Simulation summary

trigonal Au<sub>3</sub>In<sub>3</sub>BiSb<sub>2</sub> in P3m1, trigonal, substitutional platinum on the gold site (next to 4 In and 4 Sb), 1 in 12; r²SCAN+SOC (remark: doubtful); D(E) averaged from about 0.4 eV below to about 0.4 eV above E<sub>F</sub> 0.402 states/eV per atom